Computed values

According to r2SCAN+D3(BJ), HfSrAs2O8 in No. 164 has a harmonic mean of the directional hole effective masses of 2.330 m0.
At the GW (G0W0@PBEsol) level, ordered In0.5Al0.5Sb in No. 156 ((0001) plane strained biaxially by -0.75%) shows a computed bandgap energy of 0.94 eV.
According to PET-OMAD-S (machine-learned potential), Rh2Ta in No. 65 ((001) plane strained biaxially by +0.8%) (remark: without LO-TO splitting) has a highest phonon wavenumber at q = 0 (without LO–TO splitting) of 225 cm-1.
According to MACE-MPA-0 (machine-learned potential), LuOsSi3 in I4mm has a lowest zone-center optical phonon frequency (negative if imaginary) of 75.63 cm-1.
According to PET-OMat-S (machine-learned potential), Zn2BeCdS4 in No. 160 (remark: without LO-TO splitting) has a highest phonon wavenumber at q = 0 (without LO–TO splitting) of 584 cm-1.
According to r2SCAN+D3(BJ), Mo3TiS4Te4 in No. 156 (+0.5% axial strain in the [11-20] direction) has a strain averaged over the two transverse directions of -0.135 %.
According to HISS, NiAs-type NbS in P63/mmc (-2% uniaxial strain along [1-100]) has a lowest zone-center optical phonon frequency (negative if imaginary) of 157.2 cm-1.
At the DFT-HSE06 level, CdPt2 in No. 164 shows a computed bandgap energy of 0.00 eV.
At the MACE-MPA-0 (machine-learned potential) level, Sr6S5Se in No. 12 shows a ΔEf of -2.14 eV atom⁻¹.
At the DFT (LDA) level, CuRhHfSi2 in No. 119 (remark: doubtful: it includes the strain energy of another functional's geometry) shows a ΔEf of -0.72 eV atom⁻¹.
According to DFT-PBEsol, ZnCd2MgS4 in No. 111 has a bulk modulus B0 of 65 GPa.
At the DFT-HSE06 level, CdBeGeS3O in No. 1 shows a computed bandgap energy of 2.97 eV.
According to DFT-r2SCAN, CdCu2SiTe3Se in No. 8 has a V/N of 26.5 A^3/atom.
According to DFT-PBEsol, SnSr6O8 in No. 225 has a computed minimum direct band gap of 2.510 eV.
According to DFT-HSE06, Zn3AuSr in No. 107 has a ΔEf of -0.36 eV atom⁻¹.
At the DFT (LDA) level, K6OTe2 in No. 225 shows a V/N of 30.4 A^3/atom.
According to DFT-r2SCAN, In3AlAs2Sb2 in Cmm2 (remark: without LO-TO splitting) has a highest phonon wavenumber at q = 0 (without LO–TO splitting) of 307 cm-1.
According to r2SCAN+rVV10, ZnAu2Pd in No. 119 (constrained to the NiAu2Zn lattice) has an average DOS within approximately ±0.2 eV of the Fermi level of 0.228 states/eV per atom and an average electron speed at the Fermi level of 11.62 10⁵ m/s.
According to DFT-HSE06, Zn3AuPt2 in No. 123 (4.5 GPa) has a computed bandgap energy of 0.00 eV.
According to DFT-r2SCAN, Zn3CdAl2P2N8 in P1 has a harmonic mean of the directional hole effective masses of 1.162 m0.
At the DFT-PBEsol level, PdKCsH2 in No. 107 shows a bulk modulus B0 of 15 GPa.
At the DFT-r2SCAN level, Mg4Hg2SeTe5 in No. 156 (remark: doubtful: the gap is so narrow that the bands may be inverted) shows a conduction-band effective mass of 0.11 m0.
At the DFT-PBEsol level, TiCdCu2S2Te2 in No. 42 (2 GPa) (remark: without LO-TO splitting) shows a highest phonon wavenumber at q = 0 (without LO–TO splitting) of 409 cm-1.
At the DFT-HSE06 level, Pt2Ru4WTa in No. 139 shows a V/N of 14.4 A^3/atom.